First-principles data

At the HSE06 ΔSCF on r2SCAN+rVV10 geometries level, a surface O atom (bonded to H and Si; 0.8 Å below the adsorbate-free surface's top heavy atom) beside reacted acetylacetone (enol) (split into C5H7O2 (on Si) and H (on O)) on SiO$_2$ (amorphous, dried, strained and exposed Si, free OH: 1.4/nm²) (coverage 0.69 × 10¹⁴ cm⁻²) (remark: its lab check passed, but had no case like this; one small patch, and a learned potential made the glass; the surface is metastable, as it has a lower form; other products may be lower) shows a core-level O 1s binding energy (from the vacuum level of the adsorbate-free surface, calibrated to one measured line) of 538.36 eV and a core-level O 1s binding-energy shift (relative to the substrate's own line) of 0.20 eV.
At the LAK with a full core hole on r2SCAN geometries level, an O atom (neighbours Ga at 1.88 Å (which has 4 O), Ga at 2.03 Å (5 O), In at 2.22 Å (5 O), In at 2.27 Å (5 O)) in amorphous InGaZnO4 of low density (4.75 g/cm³) (defect-free, quenched sample 3, 1 eV broadening, energy scale calibrated to ZnO's measured peak) (remark: not checked against measurements; a learned potential made the glass) shows a peak cross-section of the O K-edge absorption (1st of 5 peaks) of 0.89 Mb, a peak cross-section of the O K-edge absorption (2nd of 5 peaks) of 0.91 Mb, a peak cross-section of the O K-edge absorption (3rd of 5 peaks) of 0.74 Mb, a peak cross-section of the O K-edge absorption (4th of 5 peaks) of 0.68 Mb and a peak cross-section of the O K-edge absorption (5th of 5 peaks) of 0.44 Mb.